Crystal; Space group; System; Theory; Remark; Result
CdI2; -; Ag(Cd) in a sheet, site fraction 1/16; optPBE-vdW; -; "net spin magnetization integrated over the cell 1 Bohr magnetons; highest spin magnetic moment among all atomic sites 0.164 Bohr magnetons"
Zr4FeAg; -; (110) film, about 9 Å thick, with Ta for the outermost Zr; HSE06 hybrid DFT; doubtful: this k-mesh is coarse for a metal; work function φ 3.81 eV
Hf2RhNiCu2Al2; P-4m2; Hf(Ni)^{×}, 32-atom supercell; r2SCAN-L; -; average DOS within approximately ±0.4 eV of the Fermi level 0.610 states/eV per atom
SnSi6C2Ge5; P1; P substituting for Ge (site 1 of 5), 1 in 10; r2SCAN+SOC; doubtful: it includes the strain energy of another functional's geometry; ΔE_sub 0.05 eV
Zr2NbCN2; P-3m1; -; DFT (PBEsol); -; "average DOS within approximately ±0.2 eV of the Fermi level 0.307 states/eV per atom; Hill shear modulus 174.2 GPa; VRH-averaged elastic modulus E 432.4 GPa; elastic stiffness c11 498.1 GPa; elastic stiffness c12 151.2 GPa; elastic stiffness c13 184.6 GPa"
Rb2NaRuF6; Fm-3m; (110) surface plane, 9.0 Å thick film; DFT (PBEsol); -; surface energy 0.41 J/m²
RuNi; P3m1; (11-20) surface plane, 7.9 Å thick film; HSE06 hybrid DFT; -; calculated energy band gap 0.00 eV
MoPtNi2; I4/mmm; -; DFT-LDA; -; "average DOS within approximately ±0.2 eV of the Fermi level 0.811 states/eV per atom; Fermi velocity averaged over the Fermi surface 3.471 10⁵ m/s"
Nb3Si2; P4/mbm; Ca substituting for Nb (6-fold site), 1 in 18; r2SCAN meta-GGA; -; average DOS within approximately ±0.4 eV of the Fermi level 0.477 states/eV per atom
WSeS; Cm; -; DFT-LDA; doubtful: it includes the strain energy of another functional's geometry; ΔHf -0.80 eV atom⁻¹
Nb3WMo2; Cmmm; v(Nb)^{×} (next to 6 Mo and 2 Nb), supercell size: 24 atoms, reference: pure elements; r2SCAN meta-GGA; -; formation energy E_f 4.16 eV
PdTl6; P4/mmm; -; HSE06 hybrid DFT; -; average DOS within approximately ±0.4 eV of the Fermi level 0.418 states/eV per atom
Zr2Si2TeSe; P4mm; -; r2SCAN meta-GGA; -; atomic volume 21.1 Å³/atom
Pd4Au3; Immm; (110) surface plane, 11.4 Å thick film; BEEF-vdW; doubtful: it includes the strain energy of another functional's geometry; surface energy 1.06 J/m²
ordered Sn0.0625Ge0.6875Si0.25; P1; v(Si)^{×} (site 2 of 4), supercell size: 32 atoms, reference: pure elements; DFT (PBEsol); -; formation energy E_f 2.51 eV
Zn2SeMoO7; P21; As(O) (site 6 of 7), site fraction 1/28; HSE06 hybrid DFT; -; ΔE_sub 5.22 eV
V3Mo2Cr4; P-3m1; -; MACE-MPA-0 (machine-learned potential); -; lowest ω_opt(Γ) (< 0 if imaginary) 143.8 1/cm
Heusler-type Mn3Si; -; (110) surface plane, 7.9 Å thick film; DFT-LDA; -; "average DOS within approximately ±0.2 eV of the Fermi level 1.386 states/eV per atom; DOS spin polarization near EF 20.06 %; highest spin magnetic moment among all atomic sites 1.704 Bohr magnetons"
Nb2W3MoC6; Pmm2; P substituting for C (site 4 of 6), 16.7% P; DFT (PBEsol); -; average DOS within approximately ±0.4 eV of the Fermi level 0.354 states/eV per atom
ScZr2Zn6; P6/mmm; (10-10) surface plane, 19.2 Å thick film; r2SCAN meta-GGA; -; calculated energy band gap 0.00 eV
NaGeSbTe3; Cm; -; HSE06 hybrid DFT; -; calculated energy band gap 1.11 eV
LaYSc6; P-6m2; Zr(Sc) (site 2 of 2), x_Zr = 5.56%; HLE17; -; average DOS within approximately ±0.4 eV of the Fermi level 1.915 states/eV per atom
Pd5Zn2Si; Pbam; (100) surface plane, 10.7 Å thick film; DFT (PBEsol); -; calculated energy band gap 0.00 eV
SrFeB; P4/nmm; (100) surface plane, 9.2 Å thick film; DFT (PBEsol); -; net magnetization 0.19 μ_B/atom